Computed values

[rev-vdW-DF2] amorphous SiO₂ surface carrying 4.1 × 10¹⁴ OH/cm², band of the Si-H stretch of SiH3 bonded to O (the lower in wavenumber of 2 such; one mode per cell) at the reacting site before the step O-H* + O-SiH3* → (O)2SiH2* + H2 (earlier: SiH3(NiPr2) binds at O-H and loses NiPr2 as HNiPr2), 1.5 nm² cell (remark: one small patch, and a learned potential made the glass): mean length of the bonds involved in the stretch = 1.494 Å
[DFT-PBEsol] otherwise H-passivated (110) surface of Si, band of the Si-Si stretch of SiH3 bonded to Si (mixed with the motion of the slab's own bonds; Si-Si stretch of SiH2 bonded to two Si; one mode per cell) at the reacting site before the step Si2H5* → SiH* + SiH4(g) (at two bonded surface atoms (Si-Si2H5 and Si-H)), 1.3 nm² cell: mean length of the bonds involved in the stretch = 2.342 Å
[rev-vdW-DF2] β-Si₃N₄(0001) covered with NH₂ (6.0 nm⁻²) and NH (6.0 nm⁻²), band of the antisymmetric N-H stretch of weakly hydrogen-bonded NH2 bonded to Si (4 modes per cell) at the reacting site before the step N-MoF5* + NH3 → N-MoF4(NH2)* + HF (earlier: MoF6 binds at N-H and loses F as HF; one surface proton had also moved), 1.5 nm² cell: mean length of the bonds involved in the stretch = 1.019 Å